Calculated properties

## dissociative electron attachment to gas-phase CF2ICF2I giving CF2ICF2⁻ (a weakly bound complex of fragments) + I, parent molecule: tetrafluoro-1,2-diiodoethane
CCSD(T)//ωB97X-D3(BJ) results
remark: not checked against measurements
thermochemical threshold at 0 K: -0.99 eV

## the gas-phase ion-pair formation e⁻ + WO(OH) → WO⁺ + OH⁻ + e⁻
B2GP-PLYP-D3(BJ)//ωB97X-D3(BJ) results
remark: not checked against measurements
thermochemical threshold at 0 K: 10.97 eV

## the gas-phase dissociative electron attachment e⁻ + GaBr3(OMe2) → GaBr3⁻ + Me2O
PBE0-D3(BJ)//ωB97X-D3(BJ) results
remark: not checked against measurements
thermochemical threshold at 0 K: -1.14 eV

## AsO + H⁻ channel of DEA to gaseous As(O)H
ωB97M-V//ωB97X-D3(BJ) results
remark: not checked against measurements
thermochemical threshold at 0 K: 1.72 eV

## the gas-phase dissociative ionization e⁻ + InH3(PH3) → InH2(PH3) + H⁺ + 2 e⁻
CCSD(T)//ωB97X-D3(BJ) results
remark: not checked against measurements
thermochemical threshold at 0 K: 16.70 eV

## gas-phase dissociative ionization e⁻ + MoCl(PMe3) → MoCl + PMe3⁺ + 2 e⁻
ωB97M-V//ωB97X-D3(BJ) results
remark: not checked against measurements
thermochemical threshold at 0 K: 9.38 eV

## reaction MoH6(g) + e⁻ → MoH5⁻(g) + H(g)
ωB97M-V//ωB97X-D3(BJ) results
remark: not checked against measurements
thermochemical threshold at 0 K: 0.94 eV

## gas-phase ion-pair formation e⁻ + MoO2(Me-amd)2 → MoO2(Me-amd)⁺ + Me-amd⁻ + e⁻, Me-amd: N,N'-dimethylacetamidinato
PBE0-D3(BJ)//ωB97X-D3(BJ) results
remark: not checked against measurements
thermochemical threshold at 0 K: 8.41 eV